Compound & Case & Theory & Remark & Binding energy E_b of the hafnium 4f7/2 level with respect to the vacuum level of the surface without adsorbates (calibrated to one measured line) [eV] \\
\hline
amorphous HfO2 with 6.7 OH per nm² & Hf atom (bonded to 4 O, and to 3 O of the surface) of intact adsorbed Hf(OMe)4, coverage 0.84 per nm² & HSE06 ΔSCF on r²SCAN+rVV10 geometries & its lab check passed, but had no case like this; one small patch, and a learned potential made the glass; its calibration, in a metal, may not carry over; less sure for a transition metal in a compound & 21.32 \\
α-cristobalite SiO2(101) with 4.9 single silanols per nm² & Hf atom (in C8H23HfN4; bonded to 4 N, and to 2 O of the surface) of the adsorbed product of the step O-Hf(NEtMe)3* + Me2NNH2 → O-Hf(NEtMe)2(NHNMe2)* + HNEtMe (earlier: Hf(NEtMe)4 binds at O-H and loses NEtMe as HNEtMe), coverage 0.61 per nm² & r²SCAN ΔSCF on r²SCAN+rVV10 geometries & its lab check passed, but had no case like this; its calibration, in a metal, may not carry over; the product may have lower forms; less sure for a transition metal in a compound & 20.79 \\